Computed values

compound  symmetry  theory  remark  energy of NH3's fragments side by side in the try's functional [eV]
Ce3Ni3Sb4(110) surface  I-43d  r2SCAN+rVV10  on (110), next to Ce and Ni  -0.98